Calculated properties

Task: estimate the DFT (PBEsol) result for RbSmO2 in R-3m (ε_[0001] = +1.5%, uniaxial).
Answer: computed band gap 0.00 eV

Task: estimate the r2SCAN meta-GGA result for ZrRhGa in P6_3/mmc.
Answer: formation energy from the elements -0.83 eV per atom

Q: What does DFT (PBEsol) give for Hf6PbAs2 in P3?
A: The near-Fermi-level density of states (DOS, window half-width ≈ 0.4 eV) is 0.533 states/eV per atom.

Q: What does r2SCAN+rVV10 give for MgSc2O in R-3m?
A: The near-Fermi-level density of states (DOS, window half-width ≈ 0.2 eV) is 0.595 states/eV per atom and the avg. Fermi velocity vF is 2.922 10⁵ m/s.

Q: What does MS2 give for delta2-MoN (+3.6% [11-20]/[1-100] shear strain)?
A: The near-Fermi-level density of states (DOS, window half-width ≈ 0.2 eV) is 0.469 states/eV per atom and the avg. Fermi velocity vF is 6.907 10⁵ m/s.

Q: What does r2SCAN meta-GGA give for antiperovskite Ba3SnO in Pm-3m (+3% biaxial strain in the (001) plane)?
A: The computed band gap is 0.00 eV.

Q: What does PBEsol+DMFT give for Co3Ag3Cu in Cm?
A: The maximum PM-phase persistent d-shell moment is 1.450 Bohr magnetons, the largest equal-time local magnetic moment of any d shell is 1.794 Bohr magnetons and the quasiparticle mass enhancement is 4.470.

Task: estimate the TPSS result for Zr3HfO8 in Pmm2.
Answer: average electron effective mass 0.82 m0

Task: estimate the HSE06 hybrid DFT result for C24H56BiI9N4 in P-1 (ε_[010] = +3%, uniaxial).
Answer: average electron effective mass 5.88 m0

Q: What does HSE06 hybrid DFT give for SrAgBi in P-6m2?
A: The elastic stiffness coefficient c33 is 62.31 GPa, the elastic stiffness coefficient c44 is 11.49 GPa, the νH is 0.281, the vL (polycrystal) is 3.032 km s⁻¹, the transverse sound velocity vt of the polycrystalline aggregate is 1.673 km s⁻¹ and the Debye temperature from elastic constants is 175.9 K.

Task: estimate the rVV10 result for Hf2TaZrS8 in P3m1.
Answer: near-Fermi-level density of states (DOS, window half-width ≈ 0.4 eV) 0.263 states/eV per atom, Voigt–Reuss–Hill shear modulus 26.20 GPa, VRH-averaged elastic modulus E 64.85 GPa, elastic stiffness coefficient c11 137.7 GPa, elastic stiffness coefficient c12 30.00 GPa and elastic stiffness coefficient c13 11.61 GPa

Task: estimate the DFT (PBEsol) result for Sc2PdSb3 in P-4m2 (biaxially strained by +1.5% in the (001) plane, cell otherwise fixed).
Answer: computed band gap 0.00 eV